Calculated properties

HSE06-D3(BJ)//r2SCAN+rVV10 predicts that the reaction AlCH3(g) → AlCH3* (adsorption of a growth species) on adsorbate-free InN(11-20) (A = 1.40 nm² per surface cell) (remark: not checked against measurements) has an adsorption energy (negative if bound) of -3.52 eV. DFT (PBEsol) predicts that an adsorbed manganese cluster of 6 atoms on clean RuAl(110) (lowest total energy among the structures sampled, no cluster-surface reaction) (remark: the same calculation in r2SCAN+rVV10 missed its lab check) has a binding energy per atom against isolated adatoms (positive if bound) of 0.20 eV, an energy to detach one atom as an isolated adatom of 0.18 eV, a binding energy per atom against free atoms (positive if bound) of 4.09 eV and an energy to split into adsorbed clusters of 3 and 3 atoms of 0.72 eV. RPBE//r2SCAN+rVV10 gives the etch step (*Si)SiCl3 + *Ge-Cl → *Si-*Ge + SiCl4(g), where the two that stay were already bonded before the step (SiCl4 leaving, with a neighbour's Cl; once the site has reacted with 2 Cl2) on Si0.5Ge0.5(100)-(2×1), with one Cl on each dimer atom (at the Si that starts bonded to Cl at 2.05, Cl at 2.05, Cl at 2.06 and Si at 2.46 Å, whose 2.46 Å bond breaks, 1.22 nm² cell) (remark: r2SCAN+rVV10 missed its lab check on desorption; includes a rearrangement after desorption; includes the strain of a crowded layer; may include the relief of strain in an etched pit; one random arrangement of the alloy) a desorption energy of the gaseous product of -1.20 eV. DFT (r2SCAN) gives an In atom (bonded to 5 O; to 6 O without the defect; 3.64 Å from the defect) at interstitial H (charge -1; as H on metal; nearest metals In at 1.8 Å, Zn at 2.0 Å, In at 2.6 Å, Ga at 3.0 Å and Ga at 3.2 Å) in amorphous In-Ga-Zn-O (In:Ga:Zn = 4:1:1) (remark: not checked against measurements; a learned potential made the glass; usually not the lowest form at this charge; without the cell's charged background, about 0.2 eV higher per unit of positive charge; with the core hole its sign may differ) an initial-state In 1s binding-energy shift (relative to its element's mean in the defect-free film) of 0.20 eV and an initial-state In 1s binding-energy shift (relative to the same atom without the defect) of -0.11 eV. harmonic transition-state theory on RPBE//rev-vdW-DF2 predicts that the reaction Ir(EtCp)(cod)* → Ir(cod)* + (EtCp)* on Ir(211) precovered with 5.5 H per nm² (1.82 nm² cell, cod: 1,5-cyclooctadiene) (remark: the barrier may be far too high, as the path may not begin at the reactant's lowest pose; any barrier to entering the layer is left out; DFT didn't follow the whole path; may be too fast, as any rise to the separated fragments isn't counted) has a log10 of the reaction probability per collision from the gas (300 °C, if the layer doesn't block it) of -17.6. RPBE ΔSCF on r2SCAN+rVV10 geometries gives a Sn atom (in C6H18N3Sn; bonded to 3 N, and to Ni of the surface) of reacted Sn(NMe2)4 (split into C6H18N3Sn (on Ni and Si) and C2H6N (on Si)) on bare NiSi(010), in the setting Pnma, whose b is the shortest axis (coverage 0.44 per nm²) (remark: not checked against measurements; the thin slab distorts; the surface is metastable, as it has a lower form; other products may be lower) a core-level Sn 3d5/2 binding-energy shift (relative to Sn bonded to 4 N in gaseous Sn(NMe2)4, after adding the adsorbate-free surface's work function) of -0.77 eV. ωB97M-V//ωB97X-D3(BJ) predicts that the gas-phase dissociative electron attachment e⁻ + TaO(OH)(OtBu)2 → TaO(OH)(OtBu) + OtBu⁻ (remark: not checked against measurements) has a thermochemical threshold energy at 0 K of 3.40 eV. DD-r2SCAN gives a zinc-for-titanium substitution in rutile TiO2 (total magnetization (μB): 1 for q = -1, 0 for q = -2) (remark: one charge is never the lowest (negative U); depends on the cell's size) a mass-weighted displacement ΔQ between the charge states (-1/-2) of 3.18 amu^½ Å and a largest displacement of an atom between the charge states (-1/-2) of 0.26 Å. PBEsol ΔSCF on HSE06 geometries predicts that an N atom (bonded to 1 H at 1.03 Å and 3 Si at 1.88 to 1.90 Å; bonded to the added H; 0.8 Å into the 4H-SiC from the interface) at interstitial H (charge +1; at the interface) in a stack of (11-20) 4H-SiC with a nitrided SiO2 dielectric (remark: atoms' shifts narrowly missed their lab check; one small model of the interface) has a core-level N 1s binding-energy shift (relative to the same atom without the defect) of 2.67 eV, an initial-state part of the N 1s shift (relative to the same atom without the defect) of 2.48 eV and a final-state (screening) part of the N 1s shift (relative to the same atom without the defect) of 0.19 eV. rev-vdW-DF2 gives HI(a) → H(a) + I(a) on the Mo(110) surface predosed with fluorine to a coverage of 10.7 atoms/nm² (in-plane cell area 1.12 nm²) (remark: this method missed its lab check on clean surfaces' barriers; the layer rearranges into a higher form than its reference, and a lower one may exist; the layer has a lower arrangement that the search missed; the saddle is mainly another motion than the bond's breaking; the top lies below the separated reactants or products) a reverse activation barrier from the separately adsorbed products of 2.17 eV. DFT (r2SCAN) predicts that the vacancy-aluminum pair (V_N–Al_Ga) in hexagonal GaN (total magnetization (μB): 0 for q = +3, 1 for q = +2) (remark: one charge is never the lowest (negative U); the pair isn't bound at some charges; such energies were too low in their lab check) has a vertical emission energy if radiative (electron capture at charge +3) of 1.38 eV and a vertical photoionization energy (hole release from charge +3) of 0.99 eV. RPBE-D3//r2SCAN+rVV10 predicts that atomic N adsorbed on α-cristobalite SiO2(101) with 4.9 Si-H per nm² (adsorbate density 0.61 nm^-2) (remark: not checked against measurements; at best metastable, as a reacted form is lower in r2SCAN+rVV10; a bond of the surface opens) has an adsorption energy (negative if bound) of -0.60 eV and an adsorption energy (against half a free N2 molecule) of 4.45 eV. a mean-field microkinetic model on r2SCAN+rVV10//rev-vdW-DF2 (worse than guessing on published processes) gives thermal ALD of NiAl on Al-terminated NiAl(100) from Ni(Me-amd)2, then Al(CH3CH(CH2)CH3)3 (doses: 10 Pa for 2 s then 100 Pa for 10 s, with 5 s purges, Me-amd: N,N'-dimethylacetamidinate) (remark: this model missed its lab check; growth from the precursor alone may be false; the precursor already loosens a ligand as it lands; the model has no sink for the precursor's carbon, so any that stays limits growth; saturation is unsure, as dense layers rebuild the surface; no growth of NiAl, with solid C favoured; that may be false, as this functional puts deposition too far uphill; the co-reactant alone keeps depositing its own metal; not yet steady; a gap in growth may be false, as a full layer can jam in the model) a net Al growth per cycle (300 °C) of 0.11 atoms/nm², a net Ni growth per cycle (300 °C) of 0.076 atoms/nm², a net Al growth per cycle (400 °C) of 0.61 atoms/nm² and a net Ni growth per cycle (400 °C) of 0.14 atoms/nm². LAK on r2SCAN geometries predicts that a Ga atom (bonded to 5 O; 3.70 Å from the defect) at interstitial H (charge +1; as a hydroxyl; nearest metals Ga at 2.4 Å, Ga at 2.5 Å, Ga at 2.7 Å, Ga at 3.1 Å and Ga at 3.4 Å) in amorphous GaZnO_x (Ga/Zn = 5/1) (remark: such values missed their lab check; a learned potential made the glass; includes a lasting rearrangement of the glass) has a quadrupole coupling C_Q of ⁷¹Ga of -10.6 MHz. DD-RSH-CAM predicts that a copper-for-aluminum substitution in YAG (Al5Y3O12) (lattice site of multiplicity 16 and Wyckoff letter a, bonded to 6 O, bond lengths averaging 1.92 Å) (remark: the carriers may be the host's own; a charge may not be stable; this method missed its lab check) has a highest stable charge of 2 e. HSE06 at r2SCAN's lattice predicts that the oxygen-hafnium pair (O_i–Hf_La) in A-type La2O3 (q = -1, C3 (near-C3v) symmetry) (remark: the structure may be metastable in r2SCAN) has a bond length O-Hf (at the defect) of 1.932 Å. r2SCAN+rVV10 on rescaled rev-vdW-DF2 geometries gives substitutional Ir at the Si site 0.6 Å below the Co/Si-terminated CoSi(100) surface (remark: the same calculation in rev-vdW-DF2 missed its lab check on pure metals; the slab may have a lower magnetic state; the clean slab may be magnetic) a substitution energy (Ir taken from solid Ir, Si returned to solid Si) of 2.04 eV. PBEsol on HSE06 geometries predicts that a sulfur-for-oxygen substitution in B1 MgO (charge +1, spin 1/2, about D2h symmetry) has a net spin on all the Mg atoms of 0.03 electrons, a net spin on all the O atoms of 0.62 electrons and a net spin on all the S atoms of 0.34 electrons. PBEsol ΔSCF on r2SCAN+rVV10 geometries gives a C atom (bonded to 2 O, and to N of the surface) of intact adsorbed CO2 on pristine β-Si3N4(0001) (0.67 nm⁻² coverage) (remark: not checked against measurements; the surface is metastable, as it has a lower form; less sure, as electrons probably drifted into a level that the hole pulls down) a core-level C 1s binding-energy shift (relative to C bonded to 2 O in gaseous CO2) of -1.99 eV. r2SCAN-D4//ωB97X-D3(BJ) predicts that the gas-phase silylation Rh(EtCp)(cod) + SiH4 → Rh(SiH3)(cod) + EtCpH (EtCpH: 1-ethylcyclopentadiene, cod: 1,5-cyclooctadiene) (remark: not checked against measurements; part of the path wasn't followed, so the barrier may be higher; a lower saddle may exist) has a transition-state enthalpy at 298 K (relative to the separated reactants, singlet path, step 2 of 2) of 116.9 kJ/mol. optB88-vdW on rev-vdW-DF2 geometries gives an ordered monolayer of the phosphonic acid C6H6F9O3P (R-PO(OH)2 → RPO3H* + ½ H2, R = 1H,1H,2H,2H-perfluorohexyl) on clean Ta(110) (remark: not checked against measurements; a small difference, which magnifies errors) a reaction energy per added molecule (on going from 2.61 to 3.26 per nm², negative if favourable) of -3.9 eV and a reaction energy per added molecule (on going from 3.26 to 3.72 per nm², negative if favourable) of -3.8 eV. harmonic transition-state theory on rev-vdW-DF2 gives the reaction NH3* + F* → NH2* + HF* on Al/Cu-terminated η2-CuAl(001) (axes b < c < a) (remark: this method missed its lab check on barriers) a log10 of the backward rate constant in s⁻¹ (300 °C, per site at unit coverages) of 9.2. LAK on r2SCAN geometries predicts that a Zn atom (bonded to 4 O; 3.14 Å from the defect) at interstitial H (charge -1; as a hydroxyl; nearest metals Zn at 2.4 Å, Zn at 2.5 Å, Zn at 2.6 Å, Zn at 2.6 Å and Zn at 2.8 Å) in amorphous Ga-Zn oxide (Ga:Zn = 1:5) (remark: such values missed their lab check; a learned potential made the glass; it may ionize in a larger cell; metals trap two of the electrons, and in HSE06 such forms are almost never as stable as charge +1; includes a lasting rearrangement of the glass; the sign means little, as η is near 1) has a quadrupole coupling C_Q of ⁶⁷Zn of 15.6 MHz. r2SCAN+rVV10 predicts that polar orthorhombic (Pca21) Hf0.5Zr0.5O2 with Al on 3.12% of the cation sites and P on 3.12% of the cation sites (stress-free, one quasi-random Hf15Zr15AlPO64 cell, single domain, axis 1 the long one and 3 along the polarization as counted from fluorite) has a clamped-ion piezoelectric constant e33 of 0.57 C/m², an internal-strain part of the piezoelectric constant e33 of -2.02 C/m² and a clamped-ion elastic constant C33 of 457 GPa.